Q: What does PET-OMat-S (machine-learned potential) give for CuCr₅ (Cmmm)?
A: The B_0 is 134 GPa.

Q: What does DFT (LDA) give for NbNa₃S₂Se₂ (Fmm2)?
A: The volume is 22.4 Å³/atom.

Task: estimate the optPBE-vdW result for NiScSi (P6̄2m).
Answer: near-Fermi-level density of states (DOS, window half-width ≈ 0.2 eV) 0.387 states/eV per atom

Q: What does Stillinger-Weber (force field) give for Hg₄STe₃ (Cm)?
A: The volume is 31.3 Å³/atom.

Q: What does optB88-vdW give for Bi₂PS (R3̄m)?
A: The enthalpy of formation is -0.16 eV per atom.

Task: estimate the hybrid DFT (HSE06) result for Sn₂GeSi₉ (P3m1).
Answer: lowest q = 0 optical phonon frequency ν_opt (minus sign if imaginary) 42.23 cm^-1

Q: What does DFT (r2SCAN) give for Sc2RhAu (P4/mmm)?
A: The theoretical band gap is 0.00 eV.

Q: What does vdW-DF3-opt1 give for KMgPCl6 (P312) (+3.6% biaxial strain in the (10-10) plane)?
A: The elastic strain energy is 6.356 meV atom⁻¹ and the average in-plane stress (σ_xx + σ_yy)/2 (tensile > 0) is 1.044 GPa.

Task: estimate the MS0 result for Sc₄YLa₃S₁₂ (Pm).
Answer: volume 22.7 Å³/atom

Q: What does rev-vdW-DF2 give for NbBSe (R3̄m) (remark: doubtful: it includes the strain energy of another functional's geometry)?
A: The enthalpy of formation is -0.83 eV per atom.

Q: What does hybrid DFT (HSE06) give for SnZn₂S₄ (I4̄) (on the lattice of Zn2SnSe4)?
A: The theoretical minimum direct band gap is 2.292 eV.

Task: estimate the PET-OMat-S (machine-learned potential) result for Ga₂InFe₆Ti₃ (Immm).
Answer: enthalpy of formation -0.24 eV per atom

Task: estimate the RPA@r2SCAN result for CdPdRhSc (F4̄3m).
Answer: enthalpy of formation -0.73 eV per atom

Q: What does DFT (r2SCAN) give for SnNa₂MgSSe₃ (Cm)?
A: The m_e* is 0.30 m_0.

Task: estimate the MACE-MPA-0 (machine-learned potential) result for InAuCu₂ (P4/mmm).
Answer: arithmetic mean of the Voigt and Reuss shear moduli 30.96 GPa, polycrystalline Young's modulus (Hill) 84.94 GPa, C11 147.5 GPa, C12 86.70 GPa, C13 99.74 GPa and C33 127.6 GPa

Task: estimate the PET-OMat-S (machine-learned potential) result for ZnMg₂Se₂Te (I4̄m2).
Answer: volume 28.1 Å³/atom

Q: What does PET-MAD-S 1.6 (machine-learned potential) give for BiSrCaAsO₆ (R3)?
A: The lowest q = 0 optical phonon frequency ν_opt (minus sign if imaginary) is 100.0 cm^-1.

Task: estimate the MACE-MPA-0 (machine-learned potential) result for Nb₃V (P4/mmm).
Answer: B_0 157 GPa

Q: What does PET-OMAD-S (machine-learned potential) give for PtAg (P4/nmm)?
A: The C44 is 59.82 GPa, the Poisson's ratio (Hill) is 0.344, the speed of sound (longitudinal, polycrystalline) is 3.932 km/s, the transverse acoustic velocity v_T in polycrystalline form is 1.916 km/s and the elastic Debye temperature θ_D is 256.0 K.

Task: estimate the optB86b-vdW result for Nb₂GaC (niobium gallium carbide) (R3̄m).
Answer: enthalpy of formation -0.53 eV per atom

Q: What does BLYP give for cubic boron phosphide (-3.6% uniaxial strain along [001], other dimensions held)?
A: The elastic strain energy is 16.62 meV atom⁻¹ and the applied uniaxial stress (σ > 0 for tension) is -12.24 GPa.

Task: estimate the WC result for BiHgSb (P3m1).
Answer: near-Fermi-level density of states (DOS, window half-width ≈ 0.4 eV) 0.332 states/eV per atom

Task: estimate the HSEsol result for Zr2Zn2GaSn (P-6m2) (on the lattice of Zr2Zn2GaAl).
Answer: theoretical band gap 0.00 eV

Q: What does DFT (PBEsol) give for Ta₂O₅ (tantalum pentoxide) (C2/m) (+2% biaxial strain in the (100) plane, other dimensions held) (remark: without LO-TO splitting)?
A: The highest Γ-point phonon frequency is 942 cm^-1.